the reaction acac* + O* → CH3C(O)CHC(CH2)O* + OH* on Ru(0001) (acac: acetylacetonate) was studied in rev-vdW-DF2 (remark: not checked against measurements), where its reaction energy with each species adsorbed separately equals 0.19 eV.
Within RPBE//rev-vdW-DF2, the reaction cyclo[CH2CH2CH2CH2CH2]* → cyclo[CH2CH2CH2CH2CH]* + H* on Al/Sc-terminated Al3Sc(111) (remark: not checked against measurements) is found to have a reaction energy with each species adsorbed separately of 0.52 eV.
Within rev-vdW-DF2//r2SCAN+rVV10, the reaction Hf(NMe2)4 → Hf(NMe2)3* + NMe2* (Hf(NMe2)4 = tetrakis(dimethylamido)hafnium) at a full inhibitor layer of methanethiol (bound by MeSH → CH3S* + ½ H2; 6.1 per nm²) on clean (111) surface of copper (1.48 nm² of surface per supercell) (remark: not checked against measurements; a product has no bond to the surface, and might desorb; a surface atom is drawn up, over an unknown barrier; other bonds change too) is found to have an E(adsorbed products) − E(separated reactants) of 1.12 eV.
Within rev-vdW-DF2//r2SCAN+rVV10, the reaction [C4H7O2]* + Ru(EtCp)2 → EtCp* + [C4H7O2]Ru(EtCp) (Ru(EtCp)2 = bis(ethylcyclopentadienyl)ruthenium) at a full inhibitor layer of butanoic acid (bound by nPrCOOH + OH* → C4H7O2* + H2O; 3.4 per nm²) on amorphous SiO2 with 4.1 OH per nm² (1.45 nm² cell) (remark: not checked against measurements; one patch of a glass that a learned potential made; the by-product is still bonded; the slab has a lower form) is found to have a ΔE (separated reactants → intermediate with by-product still attached) of 2.17 eV.
Within RPBE//rev-vdW-DF2, SiCl3F_ads → SiCl2F_ads + Cl_ads on silicon-terminated Mo5Si3(110) (remark: not checked against measurements) is found to have a reaction energy with each species adsorbed separately of -0.84 eV.
Within r2SCAN+rVV10, the reaction MoO2(acac)2 → MoO(acac)2* + O* (MoO2(acac)2 = bis(acetylacetonato)dioxomolybdenum) at a full inhibitor layer of bis(dimethylamino)dimethylsilane (bound by SiMe2(NMe2)2 → SiC6H17N2* + ½ H2; 2.0 per nm²) on clean (110) surface of molybdenum (1.54 nm² of surface per supercell) (remark: not checked against measurements; the inhibitors move aside, over an unknown barrier) is found to have an E(adsorbed products) − E(separated reactants) of -1.55 eV.
Within PBE0-D3(BJ) on r2SCAN+rVV10 geometries, the reaction Si-O + H2O → Si-OH + H-O of one molecule with one Si-O bond in porous organosilicate glass (SiCOH) with two methyl groups to three Si (modelled as Si27C18O45H54) (at one 1.63 Å bond picked for a low product, with the attacked Si bonded to 3 O and 1 C, and the leaving O to 2 Si at an angle of 160° to the bond) (remark: the same calculation in r2SCAN+rVV10 missed its lab check on reaction energies; the glass is a bond-switching model) is found to have a reaction energy ΔE referenced to the isolated molecule and the bare glass, negative if favorable of -0.33 eV.
the reaction Ir(acac)(CO)* → Ir(CO)* + acac* on Al/Ir-terminated IrAl(110) (acac: acetylacetonate) was studied in RPBE//rev-vdW-DF2 (remark: this method puts whole depositions too far uphill), where its reaction energy with each species adsorbed separately equals -0.08 eV.
the reaction RhO(hfac)* → RhO* + hfac* on Rh(111) (hfac: hexafluoroacetylacetonate) was studied in rev-vdW-DF2 (remark: this method puts whole depositions too far uphill), where its reaction energy with each species adsorbed separately equals 0.58 eV.
the reaction CH2CH* → CH2* + CH* on Si-terminated C49-TiSi2(021) (axes a < c < b) was studied in r2SCAN+rVV10//rev-vdW-DF2 (remark: not checked against measurements), where its reaction energy with each species adsorbed separately equals -0.42 eV.
the reaction Ir(MeCp)(chd)* + O* → Ir(chd)* + cyclo[C(CH3)(O)CHCHCHCH]* on Ir(111) (chd: 1,3-cyclohexadiene) was studied in RPBE//rev-vdW-DF2 (remark: this method puts whole depositions too far uphill), where its reaction energy with each species adsorbed separately equals -1.97 eV.
The reaction [C3H9O3Si]* + HfCl4 → Cl* + [C3H9O3Si]HfCl3* at a full inhibitor layer of trimethoxy(phenyl)silane (bound by SiPh(OMe)3 → SiC9H13O3* + ½ H2; 1.3 per nm²) on clean (110) surface of tungsten (1.48 nm² of surface per supercell) was studied in r2SCAN+rVV10 (remark: not checked against measurements), where its E(adsorbed products) − E(separated reactants) equals -1.84 eV.
Within r2SCAN+rVV10, the etch step (*Ge)2(*GeCl)SiCl → the surface without it + SiCl2(g) (SiCl2 leaving, with its neighbour's Cl) on Cl/Si0.5Ge0.5(100)-(2×1) at a coverage of one Cl on each dimer atom (at the Si that starts bonded to Cl at 2.04, Ge at 2.38, Ge at 2.39 and Ge at 2.46 Å, whose 2.39 Å bond breaks, whose 2.38 Å bond breaks, whose 2.46 Å bond breaks, 1.22 nm² cell) (remark: not checked against measurements; for the first to leave a perfect terrace; one random arrangement of the alloy) is found to have a reaction energy (to the adsorbed products, before desorption) of 3.46 eV.
Within rev-vdW-DF2, the reaction SiF3(a) → SiF2(a) + F(a) on PtSi(011), Si termination, b < a < c axis convention (remark: not checked against measurements) is found to have a reaction energy with each species adsorbed separately of -0.14 eV.
the conversion of adsorbed Si3H8 and adsorbed chlorine into adsorbed SiH3SiH2SiH2 and adsorbed HCl on Ni/Si-terminated NiSi(111) was studied in r2SCAN+rVV10//rev-vdW-DF2 (remark: not checked against measurements), where its reaction energy with each species adsorbed separately equals 0.69 eV.
Within r2SCAN+rVV10//rev-vdW-DF2, the reaction chain-C6* → 2 CCC* on Si-terminated tetragonal MoSi2(112) (chain-C6: a chain of bare carbon atoms) (remark: not checked against measurements; the surface itself rearranges) is found to have a reaction energy with each species adsorbed separately of 0.24 eV.
The reaction Si-N + H2 → Si-H + H-N of one molecule with one Si-N bond in hydrogenated silicon nitride glass (SiN:H, H atomic fraction 20%) represented by Si44N62H26 (a single typical 1.71 Å bond between the attacked Si (bound to 4 N) and the leaving N (bound to 3 Si, angles to the bond 111° and 131°)) was studied in PBE0-D3(BJ) on r2SCAN+rVV10 geometries (remark: the same calculation in r2SCAN+rVV10 missed its lab check on reaction energies; the glass is a bond-switching model; the attacked bond doesn't fully break), where its reaction energy ΔE referenced to the isolated molecule and the bare glass, negative if favorable equals 1.62 eV.
Within rev-vdW-DF2, TiF3_ads → TiF2_ads + F_ads on aluminum-terminated Al3Ti(110) (remark: this method puts whole depositions too far uphill) is found to have a reaction energy with each species adsorbed separately of 0.44 eV.
the reaction of adsorbed MoCl with adsorbed H to give adsorbed Mo and adsorbed HCl on the Si-terminated (110) surface of Mo3Si was studied in RPBE//rev-vdW-DF2 (remark: this method puts whole depositions too far uphill), where its reaction energy with each species adsorbed separately equals 1.79 eV.
Within r2SCAN+rVV10, the reaction Si-C + H2 → Si-H + H-C of one molecule with one Si-C bond in amorphous Si-O-C network in which 9% of the atoms are C and none are H (model stoichiometry Si42C10O64) (lowest among the bonds of this kind examined) (remark: this method missed its lab check on reaction energies; the glass is a bond-switching model) is found to have a reaction energy ΔE referenced to the isolated molecule and the bare glass, negative if favorable of -1.30 eV.
Within r2SCAN+rVV10//rev-vdW-DF2, AlF* → Al* + F* on NiAl(110) (Al/Ni termination) (remark: this method puts whole depositions too far uphill) is found to have a reaction energy with each species adsorbed separately of 1.54 eV.
Within rev-vdW-DF2, the dissociation of adsorbed MoNCl2 into adsorbed MoCl2 and N on Mo/N-terminated β-Mo2N(001) (remark: this method puts whole depositions too far uphill) is found to have a reaction energy with each species adsorbed separately of -0.11 eV.
The etch step (*NH)2(*O)SiF + H2O(g) → (*NH)(*O)SiF(OH) + *NH2 (H2O breaking the Si-N back bond) on amorphous Si2N2O surface with 1.7 NH2/nm², 3.4 OH/nm² and 3.4 NH/nm² (on the Si atom starting with Si–F (1.59 Å), Si–O (1.64 Å) and Si–N (1.69, 1.71 Å) bonds, rupture of the 1.71 Å bond, 1.18 nm² per cell) was studied in RPBE//r2SCAN+rVV10 (remark: not checked against measurements; its edge-sharing tetrahedra may be unusually reactive; one patch of a glass that a learned potential made; one site of one small amorphous model; the surface is metastable, as it has a lower form), where its reaction energy from separated reactants to product equals -0.35 eV.
Within rev-vdW-DF2, the reaction CH3CH(CH)CH3* → CH3CH(C)CH3* + H* on Al/Co-terminated CoAl(110) (remark: not checked against measurements) is found to have a reaction energy with each species adsorbed separately of -0.76 eV.